Ta2C in #164, Sb solute, chemical-potential range limited by precipitation of the pure elements or by vacancies forming spontaneously, without other compounds as competing phases
functional: DFT (r2SCAN)
remark: this method missed its lab check
equilibrium E_a for Ta-vacancy-assisted diffusion from the ground-state site, Ta-rich: 8.49 eV
equilibrium activation energy Q for diffusion via Ta vacancies in the C-rich limit, measured from its lowest-energy site: 7.39 eV

BCl3/m-ZrO2(001) (clean surface), adsorbed as the whole molecule, 0.93 per square nanometre
functional: r²SCAN+rVV10
remark: the surface is metastable, as it has a lower form; at best metastable, as a reacted form is lower in r2SCAN+rVV10; a bond of the surface opens
Q_Bader(adsorbate), net: 0.07 e
vacuum-level change caused by the adsorbate: 0.41 eV

In-Ga-Zn oxide (amorphous, 1:4:1 metal atomic ratio), O atom (bonded to 1 In and 2 Ga; 2.87 Å from the defect) at interstitial H (charge +1; as a hydroxyl; nearest metals Ga at 2.4 Å, In at 2.8 Å, Ga at 2.8 Å, Ga at 3.0 Å and In at 3.1 Å)
functional: DFT (r2SCAN)
remark: such values missed their lab check; a learned potential made the glass
¹⁷O C_Q: 5.45 MHz
asymmetry parameter of the nuclear quadrupole interaction: 0.15

F on O's site in amorphous In-Ga-Zn oxide (In:Ga:Zn = 3:1:2), at an O site originally bonded to Zn at 1.96 Å, Zn at 2.05 Å, In at 2.11 Å, In at 2.31 Å
functional: DFT (r2SCAN)
remark: a learned potential made the glass; not checked against measurements; one site in one model
Fermi level, counted upwards from the conduction band minimum, at which the ion takes two electrons and parts into a neutral O vacancy and a distant ion (charge +1): 1.19 eV

second transition state in the aqueous oxidation of the Si-Si bond of SiH3-SiH3 (a cluster model of silicon) by H2O2, 2 further explicit waters, etchant at 1 mol/L, multistep oxidation; at this point: Si-O forms, Si-Si breaks and O-O breaks
functional: B3LYP-D4/C-PCM
distance between the central Si and the leaving Si: 2.404 Å
magnitude of the imaginary vibrational frequency: 300 1/cm
d(Si–O) of the forming bond: 2.688 Å
∠(forming bond, bond to LG): 43 °

SiO2(101) (α-cristobalite, 4.9 single silanols/nm²), band of the umbrella of CH3 bonded to C (mixed with the bend of CH bonded to two C and O; 5 modes per cell) at the reacting site after the step O-SiMe3* + [AlMe2(OiPr)]2 → O-Al2Me3(OiPr)2* + SiMe4 (earlier: SiMe3(NMe2) binds at O-H and loses NMe2 as HNMe2), in-plane cell area of 1.6 nm²
functional: DFT (PBEsol)
remark: not checked against measurements; the product may have lower forms
per-cell infrared absorption intensity for light polarized normal to the surface: 21 km/mol

MoCl4* → MoCl3* + Cl* on Mo(321) already carrying 5.4 × 10¹⁴ Si adatoms/cm², in-plane cell area 1.11 nm²
functional: harmonic transition-state theory on r²SCAN+rVV10//rev-vdW-DF2
remark: the same calculation in rev-vdW-DF2 missed its lab check on clean surfaces' barriers; it may split as it lands; may be too fast, as any rise to the separated fragments isn't counted
log10 of the forward rate coefficient in s⁻¹ at 200 °C: 12.3
log10 of the forward rate coefficient in s⁻¹ at 300 °C: 12.4
log10 of the forward rate coefficient in s⁻¹ at 400 °C: 12.4

GaN in #186, Be interstitial at the a+c mixed threading dislocation core, Burgers vector b = 1/3⟨11-23⟩, ξ ∥ [0001], glide plane (1-100), most stable core structure found, defect spacing of 10.4 Å along the dislocation line
functional: HSE06 on r²SCAN geometries
remark: not checked against measurements
most stable charge state at the dislocation core with the Fermi level at mid-gap: 2 e
most stable charge state in the bulk with the Fermi level at mid-gap: 2 e
charge transition level ε(+2/0) at the dislocation core, relative to the bulk VBM: 1.62 eV

4H-SiC in P63mc, Li on C's site, 4H polytype, quasi-cubic (k) C site, charge +1, Li relaxed off the site, like an interstitial beside a vacancy
functional: hybrid DFT (HSE06)
remark: from a small supercell, whose images affect the defect strongly
d(Li–C) for the nearest C atom among the neighbours of Li and of its original site: 1.89 Å
stretching constant k(Li–C) for the nearest C among atoms neighboring Li or its starting site: 5.7 eV/Å²
d(Li–C) for the 2nd–3rd closest C neighboring Li or its starting site: 1.93 Å
Li–C bond-stretching force constant k (2nd–3rd closest C among the neighbours of Li and of its original site): 4.7 eV/Å²
distance r(Li–Si) to the 2 nearest Si atoms adjacent to Li or to its site before relaxation: 2.21 Å
spring constant for stretching between lithium and each of the 2 closest silicon atoms adjacent to it or to its initial position: 6.0 eV/Å²

reaction H2* → 2 H* on Si-terminated Mo3Si(110) precovered with 17.7 H per nm², in-plane cell area 1.35 nm²
functional: r²SCAN+rVV10//rev-vdW-DF2
remark: the same calculation in rev-vdW-DF2 missed its lab check on clean surfaces' barriers; the layer rearranges into a higher form than its reference, and a lower one may exist; the search may have missed a lower arrangement of the layer
transition-state energy referenced to the vapor-phase reactant: 0.16 eV
change in apparent activation energy relative to the clean surface, both measured from the gas phase: 0.35 eV

CuAl2 in I4/mcm, C16 structure, in shear on (011) along [11-1], other stresses relaxed
functional: DFT (r2SCAN)
elastic strain energy per atom at a shear strain of 1.4%: 0.5 meV per atom
elastic strain energy per atom at a shear strain of 3.5%: 2.7 meV per atom
elastic strain energy per atom at a shear strain of 5.2%: 5.9 meV per atom
elastic strain energy per atom at a shear strain of 6.1%: 7.7 meV per atom
elastic strain energy per atom at a shear strain of 7%: 9.6 meV per atom
elastic strain energy per atom at a shear strain of 10.5%: 19.7 meV per atom

ordered Hf0.5Zr0.5O2 in #2, hafnium-site silver, alloy with an ordered atomic arrangement
functional: r²SCAN with HSE06 band edges
remark: a further charge may be stable
q_max (stable charge states): 1 e
lowest stable defect charge state: -3 e

the reaction AlHI* → AlH* + I* on Al-terminated NiAl(100)
functional: harmonic transition-state theory on rev-vdW-DF2
remark: this method missed its lab check on barriers
log10 of the forward rate coefficient in s⁻¹ at 200 °C: 11.1
log10 of the forward rate coefficient in s⁻¹ at 300 °C: 11.3
log10 of the forward rate coefficient in s⁻¹ at 400 °C: 11.4
log10 k_b (s⁻¹ per site, unit coverages) at 300 °C: 6.4

H3O⁺-assisted hydrolysis of Si(OH)3–CH3 (a cluster mimicking low-k organosilica) at the Si–C bond in water, 4 extra explicit H2O, [etchant] = 1 M, dissociative mechanism
functional: r²SCAN-D4/SMD//B3LYP-D4
remark: this method missed its lab check; the change with temperature is unreliable; a structure keeps a stray imaginary mode; probably too high, as the hydronium must stay beside the bond
decadic logarithm of the Eyring–Polanyi rate per bond in s⁻¹ at 80 °C with etchant at 1 mol dm⁻³: -10.9
decadic logarithm of the Eyring–Polanyi rate per bond in s⁻¹ at 160 °C with etchant at 1 mol dm⁻³: -8.1

additional C atom in a-W64B20N16, average over simulation cells, without tunneling correction
functional: RPBE + harmonic transition-state theory on rescaled r²SCAN geometries and vibrations
remark: not checked against measurements; a cell of the glass isn't fully settled; the settled glass's own saddles weren't calculated, which makes the barrier unsure; an unconverged hop may be higher; a site's energy may be too low, if the glass itself settled; a most stable site has a host atom moved to another place, and a lower one may have been missed; for H in metallic glasses such barriers are mostly above the measured ones; a learned potential made the glass; may be off by several orders of magnitude
log₁₀ D (D in m²/s) at 25 °C: -49.4
log₁₀ D (D in m²/s) at 100 °C: -40.8
log₁₀ D (D in m²/s) at 400 °C: -25.5

ordered ZnSe0.25S0.75 in #215, interstitial copper atom, alloy with an ordered atomic arrangement
functional: G0W0@r²SCAN + r²SCAN relaxation energies
remark: a lower state may be missing; less sure for a partly filled d or f shell; a charge may not be stable; the host's gap may be too narrow; not converged with the cell's size; not checked against measurements
(+/-) transition level above the valence band: 3.30 eV